Calculated properties

Task: estimate the LAK result for Pd2VTa (P4mm, #99) (remark: doubtful: the cells may be in different spin or electronic states, so their differences needn't come from the stated change).
Answer: DOS within ~0.4 eV of EF 0.621 states/eV per atom

Q: What does MACE-MPA-0 (machine-learned potential) give for a cadmium-for-gallium substitution (Cd_Ga) (next to 6 Mg and 3 Sc) in GaScMg (P31m, #157) (1-in-9 replacement)?
A: The substitutional energy is 0.73 eV.

Task: estimate the r²SCAN result for a slab cut parallel to the (100) plane of Ga3Mn2Ti (film thickness ca. 8 Å, Miller indices {110} in the underlying tetragonal lattice, Sn substitution at the outermost Ga positions) (remark: doubtful).
Answer: work function 3.98 eV

Q: What does r²SCAN give for Pd4Pt5Ru (P4/mmm, #123)?
A: The E_form is -0.03 eV per atom.

Task: estimate the r²SCAN result for Zn4Se3Te (I-42m, #121).
Answer: lattice parameter a 5.779 Å and length of lattice vector c 11.55 Å

Task: estimate the r2SCAN+SOC result for an AlLa5Mg4(1 1 0) slab (P4/mmm, #123) (8.2 Å thick film).
Answer: work function 3.24 eV

Q: What does vdW-DF2 give for the neutral gallium vacancy (V_Ga) (next to 2 S and 2 Se) in GaSeS (P1, #1) (36-atom supercell, elemental reference states) (remark: doubtful: it includes the strain energy of another functional's geometry)?
A: The formation enthalpy is 1.46 eV.

Task: estimate the v2-sregTM result for the neutral nickel vacancy (V_Ni) in NiCo4Nb (F-43m, #216) (24 atoms per supercell).
Answer: DOS within ~0.4 eV of EF 1.146 states/eV per atom, near-EF spin polarization -54.12 %, net spin magnetisation per cell 19.99 μB and largest single-site spin moment (m_max) 1.420 μB